Computed values

LC-ωPBE-D3(BJ)/SMD//B3LYP-D4 gives In–Sb bond cleavage in In(OH)$_{2}$(H$_{2}$O)-SbH$_{2}$ (a cluster model of InSb) by HBr in aqueous solution (3 further explicit waters, etchant at 1 mol/L, its parts already together, a path on which the metal first binds the new group) (remark: this method missed its lab check; includes the metal's uptake of water; the metal may hold too few waters) a Gibbs free energy of the reactant complex relative to the separated reactants at 25 °C of -53.5 kJ/mol, a ΔG of the first intermediate (bond unbroken, new non-aqua ligand on the metal) vs. separated reactants at 25 °C of -75.3 kJ/mol, a G(TS2) − G(separated reactants) for H transfer at 25 °C of 41.8 kJ/mol, a G(INT2) − G(separated reactants) at 25 °C (bond intact, new non-aqua ligand on the metal) of -7.8 kJ/mol, a TS3 free energy vs. free reactants (In-Sb bond rupture, 25 °C) of 9.4 kJ/mol and a Gibbs free energy of the product complex relative to the separated reactants at 25 °C of -18.9 kJ/mol.

DFT (r2SCAN) predicts that cubic zirconium mononitride (ZrN) in Fm-3m, #225 (in shear on (001) along [100], other stresses relaxed) has a shear stress based on instantaneous area at a shear strain γ of 1.4% of 1.77 GPa, a shear stress based on instantaneous area at a shear strain γ of 3.5% of 4.42 GPa, a shear stress based on instantaneous area at a shear strain γ of 7% of 9.01 GPa, a shear stress based on instantaneous area at a shear strain γ of 10.5% of 13.8 GPa, a shear stress based on instantaneous area at a shear strain γ of 14% of 18.6 GPa and a shear stress based on instantaneous area at a shear strain γ of 17.5% of 23.1 GPa.